Simulation summary

Formula  System  Method  Remark  Result
a-InZnO (In:Zn = 5:1)  In atom (bonded to 6 O; 3.78 Å from the defect) at an O vacancy (charge +2; the missing O was bonded to 3 In; nearest metals In at 2.1 Å, In at 2.1 Å, In at 2.7 Å, Zn at 3.0 Å and In at 3.8 Å)  r²SCAN  such values missed their lab check, which had only other elements; a learned potential made the glass  QCC C_Q for In-115 148 MHz; quadrupolar asymmetry parameter η_Q 0.42
a-InGaO (In:Ga = 2:1)  In atom (bonded to 6 O; 3.36 Å from the defect) at an O vacancy (charge +2; the missing O was bonded to 2 In and 1 Ga; nearest metals Ga at 2.6 Å, In at 2.6 Å, In at 2.8 Å, In at 3.2 Å and In at 3.4 Å)  HSE06 on r²SCAN geometries  such values missed their lab check, which had only other elements; a learned potential made the glass; includes a lasting rearrangement of the glass  QCC C_Q for In-115 -271 MHz
amorphous In2O3  In atom (bonded to 6 O; 3.82 Å from the defect) at interstitial H (charge +1; as a hydroxyl; nearest metals In at 2.7 Å, In at 2.7 Å, In at 2.7 Å, In at 3.2 Å and In at 3.8 Å)  r²SCAN  such values missed their lab check, which had only other elements; a learned potential made the glass; the structure isn't a minimum in HSE06  QCC C_Q for In-115 -153 MHz; quadrupolar asymmetry parameter η_Q 0.62
a-InZnO (In:Zn = 2:1)  In atom (bonded to 6 O; 3.42 Å from the defect) at an O vacancy (charge +2; the missing O was bonded to 3 In and 1 Zn; nearest metals In at 2.3 Å, In at 2.5 Å, In at 2.6 Å, In at 2.8 Å and Zn at 2.9 Å)  r²SCAN  such values missed their lab check, which had only other elements; a learned potential made the glass; includes a lasting rearrangement of the glass  QCC C_Q for In-115 215 MHz; quadrupolar asymmetry parameter η_Q 0.73